Simulation summary

PET-OMat-S (machine-learned potential) predicts that Ba2Sb4Sn2Sr (C2/m) (remark: without LO-TO splitting) has a highest optical phonon frequency at Γ of 126 cm^-1. PBEsol gives Ni2Si2TaTi (Amm2) (remark: without LO-TO splitting) a highest optical phonon frequency at Γ of 418 cm^-1. Stillinger-Weber (force field) predicts that ordered Cd0.6Zn0.4S0.6Te0.4 (I-4m2) (remark: without LO-TO splitting) has a highest optical phonon frequency at Γ of 410 cm^-1. MACE-MPA-0 (machine-learned potential) gives BaNb2O8Sn (C2/m) (remark: without LO-TO splitting) a highest optical phonon frequency at Γ of 847 cm^-1. PBEsol predicts that MgSc3Zn (Cmcm) (remark: without LO-TO splitting) has a highest optical phonon frequency at Γ of 283 cm^-1. PBEsol predicts that Cd2MgSTe2 (P3m1) (remark: without LO-TO splitting) has a highest optical phonon frequency at Γ of 284 cm^-1. PBEsol gives Co5MoTi6 (Immm) (remark: without LO-TO splitting) a highest optical phonon frequency at Γ of 316 cm^-1. PET-MAD-S 1.6 (machine-learned potential) predicts that CaIrP (P213) (remark: without LO-TO splitting) has a highest optical phonon frequency at Γ of 437 cm^-1. PBEsol predicts that NbO6SnTa (Cm) (remark: without LO-TO splitting) has a highest optical phonon frequency at Γ of 806 cm^-1. MACE-MPA-0 (machine-learned potential) gives Al3CoNiRh (P4mm) (remark: without LO-TO splitting) a highest optical phonon frequency at Γ of 348 cm^-1. SevenNet-0 (machine-learned potential) predicts that Ga2MgPd4Sc (R-3m) (remark: without LO-TO splitting) has a highest optical phonon frequency at Γ of 251 cm^-1. Stillinger-Weber (force field) predicts that HgZn2S3 (R3m) (remark: without LO-TO splitting) has a highest optical phonon frequency at Γ of 456 cm^-1. MACE-MPA-0 (machine-learned potential) gives AlFe2Si (P4/mmm) (remark: without LO-TO splitting) a highest optical phonon frequency at Γ of 326 cm^-1. PBEsol gives CdCu2GeS3Te (Cm) (remark: without LO-TO splitting) a highest optical phonon frequency at Γ of 350 cm^-1. MACE-MPA-0 (machine-learned potential) gives C4HfV3 (R-3m) (remark: without LO-TO splitting) a highest optical phonon frequency at Γ of 677 cm^-1. PET-OMat-S (machine-learned potential) predicts that Rh3Y2Zr (P-3m1) (remark: without LO-TO splitting) has a highest optical phonon frequency at Γ of 184 cm^-1.